First-principles data

double perovskite ReSr2LiO6 in I4/m, tetragonal | r2SCAN meta-GGA | highest phonon frequency 836 cm-1 | mean phonon frequency 331 cm-1 | Debye temperature of the mean phonon frequency 636 K | widest phonon gap 98 cm-1 | zero point energy 61.6 meV/atom | isochoric specific heat at 298 K 0.421 J/(g K)
AgCd2GaS4 in I-42m | r2SCAN meta-GGA (remark: signs depend on the cell's orientation) | electrons' part of the Pockels coefficient (r41) 1.55 pm/V | electrons' part of the Pockels coefficient (r63) 1.51 pm/V